Simulation summary

Q: What does r2SCAN+rVV10 give for brookite-phase TiO2 with 2 erbium substituted for titanium and 1 oxygen vacancy for every 16 formula units (lowest arrangement found, stress-free, space group P1) (remark: not checked against measurements; the brookite cell's phonons weren't tested)?
A: The min. lattice const. is 5.209 angstrom, the median cell edge length is 5.529 angstrom, the largest unit cell length is 9.403 angstrom, the V/Z is 33.85 Å3 and the maximum deviation of the atoms from their ideal crystallographic positions is 0.48 angstrom.

Q: What does HSE06 on r2SCAN+rVV10 geometries give for a free-standing (100) film of 6 cation layers cut from brookite (Pbca) TiO2 (indexed on a 9.2 × 5.4 × 5.1 Å cell, with 1 × (O replaced by 2 Cl) on each face per 28 Å² cell) (remark: this method missed its lab check; the k-mesh can miss a band edge)?
A: The IP (bulk VBM, average of both sides) is 9.38 eV.

Task: estimate the B3LYP-D4/C-PCM result for splitting of Si(OH)2F–CH3 (a cluster mimicking low-k organosilica) at the Si–C bond by HF under aqueous conditions (3 further explicit waters, etchant at 1 mol/L, associative path) (remark: this method missed its lab check).
Answer: G(top) − G(bottom) at 25 °C for the two points that set the ωB97M-V barrier 166.6 kJ mol⁻¹

Q: What does r²SCAN give for a Ga atom (bonded to 4 O; 3.42 Å from the defect) at interstitial H (charge -1; as a hydroxyl; nearest metals Zn at 2.3 Å, Zn at 2.4 Å, Ga at 2.4 Å, Zn at 2.7 Å and Zn at 2.9 Å) in amorphous InGaZnO_x (In/Ga/Zn molar ratio 1/3/6) (remark: such values missed their lab check; a learned potential made the glass; metals trap two of the electrons, and in HSE06 such forms are almost never as stable as charge +1)?
A: The ⁷¹Ga quadrupole coupling constant (C_Q) is -18.9 MHz and the electric field gradient asymmetry parameter is 0.61.

Task: estimate the r2SCAN-D4//ωB97X-D3(BJ) result for the gas-phase silylation Co(CH2CHCH2)(CO)3 + Si2H6 → Co(SiH3)(CO)3 + SiH3CH2CHCH2 (remark: not checked against measurements).
Answer: ΔH_rxn at 298 K 58.8 kJ mol⁻¹

Task: estimate the RPBE on rescaled r2SCAN geometries result for a free-standing 0.63 nm diameter [111] nanowire of TiN (Fm-3m) (24 atoms per repeat, as Ti12N12).
Answer: DOS at EF 0.590 states/(eV atom)

Q: What does GGA-PBEsol give for an individual W adatom on a one-atom-thick Ag overlayer lattice-matched to its W(110) substrate (remark: not checked against measurements; the clean slab's structure differs between functionals; the added element's arrangement is assumed)?
A: The adatom migration barrier for hopping in the most favorable direction is 0.403 eV and the E_exch, barrier for swapping with a top-layer atom is 0.728 eV.

Q: What does r²SCAN give for one excess Sb atom in hydrogenated a-SiN at 20 at.% H (Fermi level at mid-gap) (remark: not checked against measurements; the glass is a bond-switching model; no lower charge was tried; the guest binds to a flaw of the glass in some cells)?
A: The charge state with the lowest formation energy is -1 e.

Q: What does RPBE on r2SCAN geometries give for the recoil ejection of Cl from the surface of (111) face of germanium with one chlorine atom bonded to each outermost atom (kick along the outward normal to the Cl atom, which has 1 Cl-Ge bond to the surface and is outermost, 1.25 nm² cell at 0 K) (remark: the same calculation in r2SCAN missed its lab check on differences between elements' cohesive energies)?
A: The energy cost of removing a neutral chlorine atom with all atomic positions fixed is 3.17 eV.

Task: estimate the r²SCAN result for Sc substituting for Al at the Σ11 (113)[1-10] symmetric tilt grain boundary in L12 Al3Sc (1.81 solute atoms per nm²).
Answer: shortest Sc–Al interatomic distance 2.86 angstrom, nearest-neighbor Sc-Sc distance (shortest) 3.08 angstrom, QTAIM (Bader) atomic charge of the Sc solute 1.29 e and segregation-induced normal expansion of the grain boundary, relative to the undecorated boundary 0.11 angstrom

Q: What does r2SCAN on r2SCAN+rVV10 geometries give for a Cl atom (in Cl3Ti; bonded to Ti) of reacted TiCl4 (split into Cl3Ti (on O and Ru) and Cl (on Ru)) on Ru(0001), with a quarter layer of O in hcp hollows (2×2) (coverage 0.99 per nm²) (remark: other products may be lower)?
A: The Bader effective charge of chlorine in the ground state is -0.55 e, the Q_Bader of Cl (final state, incl. core-hole charge) is 0.04 e and the change in adsorbate Bader electron population from the ground state to the core-hole state (overestimates electron transfer) is 0.75.

Task: estimate the TASK on r2SCAN geometries result for the β polymorph of Ga2O3 (C2/m) with 9.5×10²⁰ tungsten atoms per cm³ in place of 2.5% of its gallium atoms (periodic array of neutral dopants, site beside 6 O, at the undoped r2SCAN lattice, no spin-orbit coupling) (remark: not checked against measurements; one dopant per cell can't show mixed charge states).
Answer: free carriers per dopant in the host bands 0.00